DFT results

crystal & symmetry & system & method & remark & result \\
\hline
a-In-Ga-O (cation ratio In:Ga = 1:2) & - & O atom (bonded to 2 In and 2 Ga; 3.18 Å from the defect) at an O vacancy holding one H (charge -1; as H on metal; the missing O was bonded to 3 Ga; nearest metals Ga at 1.6 Å, In at 2.2 Å, Ga at 2.3 Å, Ga at 2.9 Å and Ga at 3.4 Å) & r2SCAN & not checked against measurements; a learned potential made the glass; metals trap two of the electrons, and in HSE06 such forms are almost never as stable as charge +1; without the cell's charged background, about 0.2 eV higher per unit of positive charge; with the core hole its sign may differ & initial-state O 1s binding energy relative to the average for oxygen in the defect-free film 0.15 eV; ΔEB(O 1s, initial state) with respect to the same site in the defect-free cell -0.18 eV \\
a-Ga-Zn-O (cation ratio Ga:Zn = 1:1) & - & O atom (bonded to 1 Ga and 2 Zn; to 1 Ga and 3 Zn without the defect; 2.42 Å from the defect) at interstitial H (charge -1; as a hydroxyl; nearest metals Zn at 2.3 Å, Zn at 2.4 Å, Ga at 2.6 Å, Zn at 2.9 Å and Ga at 2.9 Å) & LAK on r2SCAN geometries & such values missed their lab check; a learned potential made the glass; metals trap two of the electrons; includes a lasting rearrangement of the glass & ¹⁷O quadrupole coupling constant (C_Q) 5.20 MHz \\
a-In-Ga-O (cation ratio In:Ga = 3:1) & - & O atom (bonded to 4 In; 2.87 Å from the defect) at interstitial H (charge +1; as a hydroxyl; nearest metals In at 2.6 Å, In at 2.6 Å, In at 2.6 Å, In at 2.8 Å and In at 3.2 Å) & r2SCAN & not checked against measurements; a learned potential made the glass; includes a lasting rearrangement of the glass; without the cell's charged background, about 0.2 eV higher per unit of positive charge; with the core hole its sign may differ & initial-state O 1s binding energy relative to the average for oxygen in the defect-free film 0.29 eV; ΔEB(O 1s, initial state) with respect to the same site in the defect-free cell 0.24 eV \\
S_O near the a-HfO2/monolayer MoS2 interface & - & layer: amorphous HfO2, distance from interface 2: 1.4 Å, bonded atoms: 4 Hf & HSE06+D3(BJ) & one site in one model; a metastable level; includes a wider rearrangement of the stack; this method missed its lab check & Fermi level at the +1/0 charge-state crossover, relative to the monolayer MoS2 VBM 1.00 eV; E_CBM(monolayer MoS2) − ε(+1/0) 1.12 eV; Et − Ev (+1/0), a-HfO2 1.91 eV; energy from the +1/0 transition level up to the amorphous HfO2 CBM 3.65 eV \\
the reaction Si2H6* + Br* → SiH3SiH2* + HBr* on Mo/Si-terminated tetragonal MoSi2(110) & - & - & optB88-vdW//rev-vdW-DF2 & not checked against measurements; an adsorbate has partly split & ΔrE for separately adsorbed species 1.06 eV \\
saddle point for the gas-phase Hf(CH3O)3F + CH3OH → Hf(CH3O)4 + HF protonolysis reaction & - & via the spin-singlet route & ωB97X-D3(BJ) & - & imaginary frequency magnitude 94 cm^-1; net Hirshfeld charge on the first reactant moiety -0.01 e \\
hydroxyl-covered wurtzite-type ZnO(0001) bearing 5.6 bridge-bonded OH groups per square nanometer & - & I atom (in I3Sn; bonded to Sn) of the adsorbed product of the step O-H* + SnI4 → O-SnI3* + HI, at a coverage of 0.92/nm² & HSE06 ΔSCF on r2SCAN+rVV10 geometries & not checked against measurements; the slab has an unscreened polarization field; the product may have lower forms; less sure, as electrons probably drifted into a level that the hole pulls down & ΔBE(I 3d5/2) vs. I bonded to Sn in SnI4(g) -2.83 eV \\
(0001)-oriented wurtzite Al0.86B0.14N between short-circuited silicon-terminated CoSi2(111) electrodes & - & 8 cation planes thick, ordered alloy with zigzag chains of the rarer cation, fluorite-type CoSi2 strained to fit the film, abrupt single-domain model, at the interface that the polarization points toward & r2SCAN+rVV10 & not checked against measurements; the electrode is strained by up to 7.1%; an electrode reconstructed & areal density of contacts between aluminum in the film and silicon in the electrode 5.4 per nm²; d_min(Al_film–Si_electrode) 2.43 Å; avg. contact length, film Al to electrode Si 2.46 Å; areal density of contacts between aluminum in the film and cobalt in the electrode 5.4 per nm²; d_min(Al_film–Co_electrode) 2.66 Å; avg. contact length, film Al to electrode Co 2.71 Å \\
monoclinic ZrO2 & P21/c & F on O's site next to N on O's site, charge -1, spin 1/2, on the O site with 4 Zr at a mean 2.21 Å and the O site with 3 Zr at a mean 2.09 Å, about C1 symmetry, nucleus: Zr with 7 O at 2.08 to 2.26 Å, 3.24 Å from the atom with the most spin & r2SCAN on HSE06 geometries & hardly checked against measurements for such a metal; much of the isotropic part may be the PAW potential's error; the isotropic part is numerically unsure by about 3 MHz; the orbital term is left out, and may be large; the isotropic part lacks core polarization; in a test radical the isotropic part was over 25% off the all-electron value & ⁹¹Zr isotropic hyperfine coupling constant 28.5 MHz \\
the reaction HCOOH* → CHOH* + O* on Ir(211) precovered with 1.6 (Cp) per nm² & - & 1.82 nm² cell & rev-vdW-DF2 & this method missed its lab check on clean surfaces' barriers & reaction barrier measured from the adsorbed reactant 0.62 eV; reverse barrier referenced to the products adsorbed separately 1.27 eV \\
adsorbed Cu monomer at a type-B step (triangular microfacet) on Zr(0001) & - & - & transition-state theory on r2SCAN+rVV10 with PBEsol's prefactor & this method missed its lab check on barriers; the slab's magnetism may be an artefact; the prefactor is assumed, and may be tenfold off & Γex per path for step descent at 25 °C 1.4e+07 s⁻¹; Γex per path for step descent at 100 °C 1.5e+08 s⁻¹; Γex per path for step descent at 250 °C 2.2e+09 s⁻¹; Γex per path for step descent at 400 °C 9.7e+09 s⁻¹ \\
gas-phase conversion of NbI5 to Nb(SiHCl2)I4 via silylation by SiH2Cl2 with release of HI & - & - & ωB97M-V//ωB97X-D3(BJ) & - & quantum tunnelling correction factor at 100 °C from the Eckart model for the highest transition state 1; quantum tunnelling correction factor at 200 °C from the Eckart model for the highest transition state 1; quantum tunnelling correction factor at 300 °C from the Eckart model for the highest transition state 1; quantum tunnelling correction factor at 400 °C from the Eckart model for the highest transition state 1 \\
ordered Hf0.5Zr0.5O2 & Pc & Mg_Hf-H_i associate, M_tot = 1 μ_B at q = +2, M_tot = 0 μ_B at q = +1, metastable state at q = +1 & DD-r2SCAN + one-dimensional multiphonon theory with HSE06 coupling & the host also self-traps holes; from an extrapolated curve; such values missed their lab check badly, and real capture can be far faster & direct multiphonon-emission cross section for valence-band hole capture at 300 K, q = +1 1.2e-16 cm² \\
MFM capacitor at V = 0 (film: Pca21 Hf0.5Zr0.5O2 (001), both electrodes: RuO2 (100) with O termination) & - & 8 cation planes thick, ordered alloy, rutile RuO2 strained to fit the film, abrupt single-domain model, polarization counted from cubic fluorite, with 1/2 O removed and 1/2 N added for each outermost cation at its top interface, polarized away from the top interface, planes counted from the interface that the polarization points away from & r2SCAN+rVV10 & not checked against measurements; an electrode reconstructed & avg. cation Bader charge, cation plane no. 7 2.66 e; avg. cation Bader charge, cation plane no. 8 2.62 e \\
corundum (alumina) & - & Zn_Al-H_i associate, charge +2, spin 1, about C1 symmetry, nucleus: Al with 6 O at 1.83 to 2.02 Å, 2.0 Å from the atom with the most spin & HSE06 & - & quadrupole coupling constant CQ(²⁷Al) 5.80 MHz; EFG asymmetry parameter η 0.21; net unpaired spin inside the atomic Voronoi polyhedron -0.010 electrons; integrated s spin density inside the atomic PAW sphere -0.003 electrons; p contribution to the site's PAW-sphere spin magnetisation -0.006 electrons; d-orbital spin population in the atom's PAW sphere -0.003 electrons \\
amorphous In-Ga-Zn oxide (In:Ga:Zn = 3:1:2) & - & O atom (bonded to 2 In and 2 Ga; to 2 In and 1 Ga without the defect; 2.42 Å from the defect) at an O vacancy with one H 2.0 Å away (charge -1; as H on metal; the missing O was bonded to 3 In; the metals nearest to the vacant site are In at 1.7 Å, In at 1.7 Å, In at 2.2 Å, Ga at 3.6 Å and Ga at 3.6 Å) & HSE06 on r2SCAN geometries & such values missed their lab check; a learned potential made the glass; metals trap two of the electrons, and in HSE06 such forms are almost never as stable as charge +1; the sign means little, as η is near 1 & ¹⁷O quadrupole coupling constant (C_Q) -2.36 MHz \\